| formula | symmetry | functional | calculated offset of the absorption onset above the band gap [eV] | photon energy hν at the 10 per micron onset of direct absorption [eV] | α at 589 nm (direct transitions only) [per μm] | η_max of an ideal 0.5 μm thick solar cell (direct transitions only) [%] |
|---|---|---|---|---|---|---|
| Fe2Rb4S5 | P-1, no. 2 | r²SCAN+rVV10 shifted to the HSE06 gap | 0.08 | 3.03 | 0.00 | 10.5 |
| ClIPb2S | P3m1, no. 156 | r²SCAN+rVV10 shifted to the HSE06 gap | 0.49 | 3.27 | 0.00 | 5.3 |
| AgCsO | I4/mmm, no. 139 | r²SCAN+rVV10 shifted to the HSE06 gap | 0.50 | 3.88 | 0.00 | 2.2 |
| Bi2Pb2Se5 | P-3m1, no. 164 | r²SCAN+rVV10 shifted to the HSE06 gap | 0.44 | 1.78 | 16 | 22.0 |
| Li3Pu2S6Ti | C2/m, no. 12 | r²SCAN shifted to the HSE06 gap | 0.31 | 1.81 | 29 | 22.8 |
| At2Bi3NaO4 | Amm2, no. 38 | r²SCAN shifted to the HSE06 gap + SOC | 0.07 | 2.15 | 9.2 | 29.1 |
| Au3IK4 | R-3m, no. 166 | r²SCAN shifted to the HSE06 gap | 1.25 | 2.80 | 0.00 | 5.4 |
| AuCeRbS3 | Cmcm, no. 63 | r²SCAN+rVV10 shifted to the HSE06 gap | 0.27 | 2.15 | 5.0 | 19.1 |
| Cl8Li2OsPb | P-1, no. 2 | r²SCAN+rVV10 shifted to the HSE06 gap | 0.08 | 1.59 | 0.99 | 27.1 |
| C15H10F3N5O2 | P-1, no. 2 | r²SCAN+rVV10 shifted to the HSE06 gap | 0.00 | 2.79 | 0.00 | 12.3 |
| AgBaSSe2Y | Cmcm, no. 63 | r²SCAN+rVV10 shifted to the HSE06 gap | 0.55 | 3.67 | 0.00 | 6.3 |
| Na2ThAs2 | P-3m1 | r²SCAN+rVV10 shifted to the HSE06 gap | 0.29 | 2.21 | 1.7 | 17.2 |
| F4OV2 | C2/c, no. 15 | r²SCAN+U shifted to the HSE06 gap | 0.03 | 2.93 | 0.00 | 5.4 |
| Cu7S4Tl | P4/n, no. 85 | r²SCAN shifted to the HSE06 gap | 0.44 | 2.40 | 3.5 | 17.7 |
| RbSb | P212121, no. 19 | r²SCAN+rVV10 shifted to the HSE06 gap | 0.03 | 1.92 | 13 | 31.7 |
| SrV2O4 | Pmmn | r²SCAN+U shifted to the HSE06 gap | 0.29 | 2.94 | 0.00 | 6.5 |
| CsFHfSe2 | P21/m, no. 11 | r²SCAN+rVV10 shifted to the HSE06 gap | 0.27 | 2.59 | 0.00 | 11.8 |
| Li3YBi2Se6 | C2/m | r²SCAN shifted to the HSE06 gap | 0.45 | 2.86 | 0.00 | 7.6 |
| CsLaMnTe3 | Cmcm | r²SCAN+rVV10 shifted to the HSE06 gap | 0.28 | 2.79 | 0.00 | 9.1 |
| AcAgRaS3 | C2/m, no. 12 | r²SCAN+rVV10 shifted to the HSE06 gap | 0.15 | 3.51 | 0.00 | 14.2 |
| CuNiSbSe3 | P212121 | r²SCAN shifted to the HSE06 gap | 0.21 | 1.52 | 57 | 28.4 |
| SbSF | Pnma | r²SCAN+rVV10 shifted to the HSE06 gap | 0.18 | 3.27 | 0.00 | 15.8 |
| Cr2O8PaRb | C2/m, no. 12 | r²SCAN shifted to the HSE06 gap | 0.34 | 2.37 | 0.00 | 10.7 |
| CuGaLa2S5 | Cmc21, no. 36 | r²SCAN shifted to the HSE06 gap | 0.23 | 3.30 | 0.85 | 18.1 |